crystal, space group, system, functional, remark, result
CsCuC₂, "P4/mmm, No. 123", on the lattice of RbCuC2, r²SCAN, -, mean NN distance 1.891 Å; average Cs-site bond length (8 nearest neighbors) 3.244 Å
Sr₂TeI₂, "P3̄m1, No. 164", +2% biaxial strain in the (0001) plane, HSE06+D3, without LO-TO splitting, highest optical phonon frequency at Γ 145 cm⁻¹
V5Ni, Cmmm, -, GGA-PBEsol, -, min. optical phonon freq. at Γ (imag. as negative) 145.2 cm⁻¹
NbVWSi6, Fmm2, -, r²SCAN, -, formation energy -0.37 eV per atom
GeTe₂, "P2₁/c, No. 14", -, r2SCAN+D3(BJ), without LO-TO splitting, highest optical phonon frequency at Γ 244 cm⁻¹
HfZr₂S₅Se, "P3m1, No. 156", -, HSE06+D3(BJ), -, calculated band gap 1.13 eV
SnSi₄O₉, "C2, No. 5", -, r2SCAN+rVV10, doubtful, direction-averaged hole mass mh (harmonic mean) 2.787 m0
GaBP₂, "R3m, No. 160", -, GGA-PBEsol, -, "elastic tensor component C33 282.2 GPa; elastic tensor component C44 73.28 GPa; Poisson's ratio (Voigt–Reuss–Hill average) 0.209; empirically predicted hardness HV 12.17 GPa; speed of sound (longitudinal, polycrystalline) 7.608 km/s; transverse wave speed cT in a polycrystalline solid 4.612 km/s"
In₃AlSbAs₃, "Pmm2, No. 25", -, TASK, -, calculated minimum direct band gap 0.939 eV
Ba2Pt2Zn, R-3m, -, r2SCAN+rVV10, -, formation energy -0.63 eV per atom
SnS2, R-3m, -, optB88-vdW, -, min. optical phonon freq. at Γ (imag. as negative) 26.20 cm⁻¹
NbZn, "P4/mmm, No. 123", -, GGA-PBEsol, without LO-TO splitting, highest optical phonon frequency at Γ 253 cm⁻¹
Li₃InAl₂Se₆, "I4̄, No. 82", -, GGA-PBEsol, -, formation energy -0.99 eV per atom
HfZr5N6, P4/mmm, -, HSE03+SOC, -, cell volume per atom 11.8 A^3/atom
CH₂As₄, "Pm, No. 6", -, r2SCAN+D3(BJ), without LO-TO splitting, highest optical phonon frequency at Γ 3062 cm⁻¹
MgZnTe₂, "Pmc2₁, No. 26", +2.4% biaxial strain in the (100) plane, r²SCAN, -, min. optical phonon freq. at Γ (imag. as negative) 41.38 cm⁻¹; average electronic part of the relative permittivity 6.189; directionally averaged long-wavelength refractive index 2.488